First-principles data

| Compound | Space group | Method | Result |
|---|---|---|---|
| GdYPt2In | No. 136 | r²SCAN | site magnetic moment (max.) 7.05 μ_B; magnetization 0.76 T; Fermi-level spin polarization magnitude 1 %; magnetic energy difference ΔE = E_other − EFM (lowest-energy other order) 5 meV per magnetic atom |
| VOF | No. 14 | PBE | shear modulus 51 GPa; modulus of elasticity 138 GPa |
| Li2NbMoO4 | P-6m2 | r²SCAN | shear modulus 102 GPa; modulus of elasticity 253 GPa |
| PbGeO4 | No. 65 | r²SCAN | net magnetic moment μ 0.00 μ_B/atom |